Calculated properties

The (11$\bar{2}$0) face of HgCdSe$_2$ (space group P3m1) (4.4 Å thick layer) was studied in HSEsol, where its electron affinity χ equals 3.83 eV.

A sheet of α-MoO3 (space group Pnma) (1 layer) was studied in LDA, where its electron affinity χ equals 7.50 eV. When MoO3 (Pnma) is measured, the electron affinity is 6.4 eV.

The (11-20) surface of InGaAlAs3 (space group P3m1) (4.2 Å film) was studied in PBE, where its electron affinity χ equals 3.64 eV.

Within PBE0@PBE, the (001) face of rock-salt silver(I) chloride (5.5 Å thick layer) is found to have an electron affinity χ of 3.72 eV. When AgCl (Fm-3m) is measured, the electron affinity is 3 eV.

The (11-20) surface of Pb2SeTe (space group R-3m) (4.4 Å film) was studied in LAK, where its electron affinity χ equals 3.29 eV.

Within PBEsol, the (10$\bar{1}$0) face of Cd$_3$Se$_2$Te (space group P6$_3$mc) (11.4 Å thick layer) is found to have an electron affinity χ of 4.44 eV.

Within MS2, the (010) face of AlGaPAs (space group Pmc2$_1$) (6.8 Å thick layer) is found to have an electron affinity χ of 3.97 eV.

A (110) slab of disodium telluride (Na$_2$Te) (~8 Å thick, outermost Na replaced by K) was studied in PBE, where its electron affinity χ equals 1.77 eV.

A two-dimensional structure of BiIn$_2$SbTe$_6$ (space group Cm) (1 layer thick) was studied in PBE+D3(BJ) (remark: doubtful), where its electron affinity χ equals 5.04 eV.

The (11$\bar{2}$0) face of GaAlNP (space group P3m1) (5.2 Å thick layer) was studied in HSE06, where its electron affinity χ equals 3.68 eV.

The (11-20) surface of LiScS2 (space group R-3m) (3.7 Å film) was studied in PBE, where its electron affinity χ equals 3.36 eV.

Within PW91, the (100) face of K$_4$IrO$_4$ (space group I4/m) (11.7 Å thick layer) is found to have an electron affinity χ of 0.89 eV.